{"compound": "clean Ru(0001) surface", "system": "reaction [C8H10N]* + HfCp(NMe2)3 → NMe2* + [C8H10N]Hf(C5H5)(NMe2)2* (HfCp(NMe2)3 = (cyclopentadienyl)tris(dimethylamido)hafnium) at a full inhibitor layer of N,N-dimethylaniline (bound by PhNMe2 → C8H10N* + ½ H2; 1.9 per nm²), 1.57 nm² cell", "method": "r2SCAN+rVV10", "remark": "not checked against measurements; from a constrained structure, not a true saddle", "TS energy relative to separated reactants [eV]": 4.20, "activation energy Ea referenced to the adsorbed state [eV]": 5.07}
{"compound": "rutile TiO2", "system": "(110) film at -0.5% biaxial strain, space group Imma", "method": "PBEsol", "remark": "not checked against measurements; its symmetry isn't settled", "deformation energy vs. the unstressed lattice [meV per formula unit]": 2.6, "⟨σ∥⟩ (tension positive) [GPa]": -2.8}
{"compound": "V_O filled by two H in amorphous In-Ga-Zn-O, In:Ga:Zn = 3:2:1", "method": "DD-PBE0", "remark": "a learned potential made the glass; not checked against measurements", "site-to-site standard deviation of the +2/0 thermodynamic transition level [eV]": 0.18, "standard deviation among sites of the charge-state transition level (+2/0), after any energetically downhill hop in either charge state [eV]": 0.24}
{"compound": "the reaction TiCl4* + H* → TiCl3* + HCl* on Si-terminated TiSi(210) (axes b < c < a)", "method": "rev-vdW-DF2", "remark": "this method puts whole depositions too far uphill", "ΔEr (each adsorbed species calculated separately) [eV]": 1.10}
{"compound": "AlN", "system": "Al_N, charge -1, spin 1/2, about Cs symmetry, nucleus: N with 4 Al at 1.86 to 1.91 Å, 3.15 Å from the atom with the most spin, mean of 2 alike", "method": "r2SCAN on HSE06 geometries", "net spin within the atom's Voronoi cell [electrons]": 0.074}
{"compound": "monoclinic ZrHfO₄", "space_group": "Pc", "system": "Mn_Hf, an ordered alloy, in its lowest form at each charge", "method": "HSE06", "remark": "the supercell may bias an open shell's anisotropy; not checked against measurements", "lowest eigenvalue of the elastic dipole tensor in charge state -1, with the Fermi level at the VBM (positive for lattice expansion) [eV]": -7.5, "middle eigenvalue of the elastic dipole tensor, charge state -1, EF at the valence band maximum (positive for lattice expansion) [eV]": -4.0, "maximum principal elastic dipole, charge -1, EF − E_VBM = 0 (positive for expansion) [eV]": 4.2}
{"compound": "In-Ga-Zn oxide (amorphous, 1:1:2 metal atomic ratio)", "system": "Zn atom (bonded to 4 O; to 5 O without the defect; 2.42 Å from the defect) at an O vacancy holding two H (charge +2; as one H on metal and a hydroxyl; the missing O was bonded to 1 In, 1 Ga and 2 Zn; nearest metals In at 2.0 Å, Zn at 2.2 Å, Zn at 2.4 Å, Ga at 2.6 Å and Zn at 3.5 Å)", "method": "LAK on r2SCAN geometries", "remark": "such values missed their lab check; a learned potential made the glass; includes a lasting rearrangement of the glass", "nuclear quadrupole coupling constant C_Q of ⁶⁷Zn [MHz]": -21.2}
{"compound": "aqueous reaction H3PO4 + Y(OH)2(OSi(OH)3)(H2O) → Y(OH)2(OP(O)(OH)2)(H2O) + Si(OH)4", "system": "undissociated molecules at 1 mol/L in pure water, no explicit solvent", "method": "ωB97M-V/SMD//B3LYP-D4", "remark": "checked against only a few measurements", "reaction Gibbs energy ΔrG at 25 °C [kJ/mol]": -52.4, "electronic reaction energy [kJ/mol]": -53.7}
{"compound": "cubic TiN", "space_group": "Fm-3m", "system": "in biaxial tension in (111), equal strains in the plane, free along its normal", "method": "r²SCAN", "remark": "past the first instability in r2SCAN", "Ti-N bond length (most elongated bond) under a biaxial strain of 20% [angstrom]": 2.310}
{"compound": "free-standing HfO₂ slab (parent phase: non-polar orthorhombic Pbcn, orientation: (111), cation layers: 5)", "system": "indexed on a 4.9 × 5.7 × 5.2 Å cell, with 2 H2O taken up on each face per 48 Å² cell", "method": "one-shot HSE06 on r2SCAN+rVV10 orbitals and geometries", "remark": "the same calculation in r2SCAN+rVV10 missed its lab check", "surface formation energy (mean of both faces, relative to the crystal and free H2O at 0 K) [J/m2]": 0.25, "ΔE_ads per H₂O vs. the bare slab (exothermic if negative) [eV]": -1.665}
{"compound": "Au", "space_group": "Fm-3m", "system": "free-standing 1.24 nm thick (100) film, 6 atomic layers, 300 K, current along [011]", "method": "PBEsol + non-self-consistent spin-orbit coupling on rescaled r2SCAN geometries", "remark": "not checked against measurements", "Sharvin conductance per unit width [G₀/nm]": 13.4, "area-normalized ballistic conductance [×10¹⁵ S/m²]": 0.847, "ballistic conductance per unit area normalised by its bulk value": 0.924, "conductivity relative to bulk at the same constant relaxation time": 0.834}
{"compound": "decomposition of surface-bound CH₃NHCCH₂ to surface-bound CH₂CNHCH₂ and hydrogen adatom on Co(0001)", "method": "harmonic transition-state theory on rev-vdW-DF2", "remark": "this method missed its lab check on barriers", "lg(k_fwd/s⁻¹) at 200 °C": 4.8, "lg(k_fwd/s⁻¹) at 300 °C": 6.2, "lg(k_fwd/s⁻¹) at 400 °C": 7.2, "common logarithm of the rate constant of the back reaction in s⁻¹ per site, at 300 °C and unit coverages": 5.2}
{"compound": "hawleyite (CdS)", "system": "Ag_Cd", "method": "r²SCAN", "no. of unpaired electrons for defect charge 0": 1, "no. of unpaired electrons for defect charge -1": 0.0}
{"compound": "IrO(hfac) adsorbed on the Ir(211) surface", "system": "hfac: hexafluoroacetylacetonate", "method": "RPBE//rev-vdW-DF2", "remark": "the same calculation in rev-vdW-DF2 missed its lab check", "E_form (ref. Ir(s), H₂O(g), CH₄(g), HF(g), H₂(g)) [eV]": 12.01}
{"compound": "Si", "system": "Fᵢ-Au_Si, charge 0, spin 1, about Cs symmetry, nucleus: Si with 4 Si at 2.34 to 2.36 Å, 3.74 Å from the atom with the most spin", "method": "r2SCAN on HSE06 geometries", "remark": "the ground state is unsure", "net spin within the atom's Voronoi cell [electrons]": 0.044}
{"compound": "the gas-phase dissociative electron attachment e⁻ + ScCl3(NCMe) → ScCl2(NCMe) + Cl⁻", "system": "NCMe: acetonitrile", "method": "B2GP-PLYP-D3(BJ)//ωB97X-D3(BJ)", "remark": "not checked against measurements", "thermochemical threshold Eth(0 K) [eV]": 1.60}
{"compound": "gas-phase reaction MnCp(CO)2(PF3) → MnCp(CO)(PF3) + CO", "method": "CCSD(T)//PBE0-D3(BJ)", "remark": "a ground state's spin is unsure", "bond strength as the dissociation enthalpy at T = 298 K [kJ/mol]": 239.1}
{"compound": "SiH₂OC(CH₃)(CHC(CH₃)(O))(ads) on Mo(321)", "method": "r2SCAN+rVV10//rev-vdW-DF2", "remark": "the same calculation in rev-vdW-DF2 missed its lab check", "formation energy relative to CH₄(g), H₂O(g), SiH₄(g) and H₂(g) [eV]": 0.42}
{"compound": "Sn vacancy in free-standing puckered monolayer SnSe", "method": "rev-vdW-DF2", "remark": "such values missed their lab check", "E(2-/0) - E_VBM [eV]": 0.22, "E_CBM - E(2-/0) [eV]": 0.79, "vacuum-referenced (0/-2) charge transition level [eV]": -4.31}
{"compound": "bare rutile SnO2(110)", "system": "ordered monolayer of the thiol C18H38S (R-SH → RS* + H*, R = octadecyl, H* on a surface anion), 3.11 molecules per nm², 2 per cell", "method": "optB88-vdW on rev-vdW-DF2 geometries", "remark": "this kind of calculation missed its lab check; sensitive to the slab's thickness; such changes were mostly too negative", "ΔΦ (vacuum level shift, no band bending) [eV]": -1.37}
{"compound": "In-Ga-Zn oxide (amorphous, 2:1:1 metal atomic ratio)", "system": "O atom (bonded to 1 In and 2 Ga at 1.83 to 2.13 Å), defect-free, quenched sample 3", "method": "HSE06 on r2SCAN geometries", "remark": "such values missed their lab check; a learned potential made the glass", "¹⁷O QCC (C_Q) [MHz]": 5.73}
{"compound": "gas-phase reaction IrCp(CO)(PF3) → IrCp(CO) + PF3", "method": "a collision-limit estimate on r2SCAN-D4//PBE0-D3(BJ)", "remark": "not checked against measurements; a ground state's spin is unsure", "common logarithm of an upper bound on the high-pressure-limit rate constant in s⁻¹ at 200 °C": -12.1, "common logarithm of an upper bound on the high-pressure-limit rate constant in s⁻¹ at 300 °C": -6.6, "common logarithm of an upper bound on the high-pressure-limit rate constant in s⁻¹ at 400 °C": -2.7}
{"compound": "gas-phase dissociative electron attachment e⁻ + Mo(NtBu)2Br2 → Mo(NtBu)2Br + Br⁻", "method": "B2GP-PLYP-D3(BJ)//ωB97X-D3(BJ)", "remark": "not checked against measurements; spin-contaminated", "thermochemical threshold Eth(0 K) [eV]": 0.83}
{"compound": "MgO", "system": "Ag_Mg, charge -1", "method": "HSE06 (partly with r2SCAN force constants) + T-matrix", "remark": "not checked against measurements; the defect's scattering is probably a little low; a weak resonance can come from the cell's size", "resonance frequency for phonon scattering [THz]": 3.3}